[MS-B86bl] WMo (Fd-3m): volume = 15.7 Å³ per atom
[optB88-vdW] Lu₆As₂PSb₃ (C2/m): volume = 25.1 Å³ per atom
[BEEF-vdW] Y6Zn4InGa (C2/m): volume = 23.7 Å³ per atom
[r²SCAN+D3(BJ)] Cd₆S₂SeTe₃ (P3m1): volume = 30.2 Å³ per atom